Computed values

compound; space group; method; bulk modulus [GPa]
WC-type hafnium monosulfide; -; r2SCAN+rVV10; 164
CsBiZnTe3; Cmcm; r2SCAN+rVV10; 22
La4GeTe3; I4/mmm; DFT (r2SCAN); 57
In4SnSe8; R3m; r2SCAN+rVV10; 48
Ba2CuScO4; P4/mmm; r2SCAN+U+rVV10; 100
YRe2SiC; C2/m; DFT (r2SCAN); 215
Fe2Al13; P-1; DFT (r2SCAN); 100
pentaniobium trisilicide; I4/mcm; DFT (r2SCAN); 201
AlSiTe; R-3m; r2SCAN+D4; 31
InZrS2; P-3m1; DFT (r2SCAN); 37
Hg3BeTe4; P-43m; DFT (r2SCAN); 44
CaHg4; I4/m; r2SCAN+rVV10; 47